θ-Al2O3 in C2/m, vacancy of O, charge +1, spin 1/2, on the O site with 3 Al at a mean 1.83 Å, about Cs symmetry, nucleus: O with 3 Al at 1.76 to 1.89 Å, 3.45 Å from the atom with the most spin, mean of 2 alike by HSE06 (remark: this charge is never the stable one) -> ¹⁷O principal hyperfine coupling constant (smallest in magnitude) -7.89 MHz, principal component of A(¹⁷O) with the second-largest magnitude -7.93 MHz, oxygen-17 hyperfine interaction tensor eigenvalue farthest from zero -14.2 MHz, core spin-polarisation contribution to A_iso(¹⁷O) 1.39 MHz
α-quartz SiO2 in P3221, Mg on Si's site next to a vacancy of O, charge -1, spin 1/2, about C1 symmetry, nucleus: O with 2 Si at 1.62 Å, 1.62 Å from the atom with the most spin by HSE06 -> ¹⁷O principal hyperfine coupling constant (smallest in magnitude) -74.6 MHz, principal component of A(¹⁷O) with the second-largest magnitude -75.5 MHz, oxygen-17 hyperfine interaction tensor eigenvalue farthest from zero -95.2 MHz, core spin-polarisation contribution to A_iso(¹⁷O) 3.59 MHz
MgO, vacancy–vacancy defect pair (V_O–V_Mg), charge -1, spin 1/2, about C4v symmetry, nucleus: O with 6 Mg at 2.09 to 2.12 Å, 3.59 Å from the atom with the most spin, mean of 4 alike by HSE06 -> ¹⁷O principal hyperfine coupling constant (smallest in magnitude) -0.97 MHz, principal component of A(¹⁷O) with the second-largest magnitude -1.00 MHz, oxygen-17 hyperfine interaction tensor eigenvalue farthest from zero -1.34 MHz, core spin-polarisation contribution to A_iso(¹⁷O) -0.01 MHz
InGaZnO4 in #10, N–Al defect pair (N_O–Al_Zn), Ga and Zn ordered in rows, charge +1, spin 1/2, on the O site with 2 Ga and 2 Zn at a mean 2.03 Å, about Cs symmetry, nucleus: O with 2 Ga at 1.92 Å, 1 Zn at 2.03 Å and 1 Al at 2.22 Å, 2.79 Å from the atom with the most spin by HSE06 -> ¹⁷O principal hyperfine coupling constant (smallest in magnitude) -11.0 MHz, principal component of A(¹⁷O) with the second-largest magnitude -11.0 MHz, oxygen-17 hyperfine interaction tensor eigenvalue farthest from zero -24.4 MHz, core spin-polarisation contribution to A_iso(¹⁷O) 3.33 MHz
monoclinic Ga2O3, N substituting for O, charge +2, spin 1/2, on the O site with 3 Ga at a mean 1.91 Å, about C1 symmetry, nucleus: O with 3 Ga at 1.83 to 1.95 Å, 2.65 Å from the atom with the most spin by HSE06 -> ¹⁷O principal hyperfine coupling constant (smallest in magnitude) -1.58 MHz, principal component of A(¹⁷O) with the second-largest magnitude -1.81 MHz, oxygen-17 hyperfine interaction tensor eigenvalue farthest from zero -13.4 MHz, core spin-polarisation contribution to A_iso(¹⁷O) 2.93 MHz
sinoite (Si2N2O), Si vacancy, charge +1, spin 1/2, about C1 symmetry, nucleus: O with 1 Si at 1.64 Å, with the most spin by HSE06 (remark: the state is in doubt) -> ¹⁷O principal hyperfine coupling constant (smallest in magnitude) 81.5 MHz, principal component of A(¹⁷O) with the second-largest magnitude 84.3 MHz, oxygen-17 hyperfine interaction tensor eigenvalue farthest from zero -276 MHz, core spin-polarisation contribution to A_iso(¹⁷O) 101 MHz
HfSiO4 in #141, vacancy–vacancy defect pair (V_O–V_O), charge -1, spin 1/2, about C1 symmetry, nucleus: O with 1 Si at 1.60 Å and 2 Hf at 2.05 to 2.58 Å, 2.58 Å from the atom with the most spin by HSE06 (remark: this charge is never the stable one) -> ¹⁷O principal hyperfine coupling constant (smallest in magnitude) -11.0 MHz, principal component of A(¹⁷O) with the second-largest magnitude -11.1 MHz, oxygen-17 hyperfine interaction tensor eigenvalue farthest from zero -14.8 MHz, core spin-polarisation contribution to A_iso(¹⁷O) 0.66 MHz
monoclinic HfO2 in #14, P substituting for O, charge 0, spin 1/2, on the O site with 3 Hf at a mean 2.08 Å, about C1 symmetry, nucleus: O with 3 Hf at 2.06 to 2.17 Å, 2.59 Å from the atom with the most spin by HSE06 (remark: this charge is never the stable one) -> ¹⁷O principal hyperfine coupling constant (smallest in magnitude) -7.75 MHz, principal component of A(¹⁷O) with the second-largest magnitude -7.89 MHz, oxygen-17 hyperfine interaction tensor eigenvalue farthest from zero -25.2 MHz, core spin-polarisation contribution to A_iso(¹⁷O) 4.57 MHz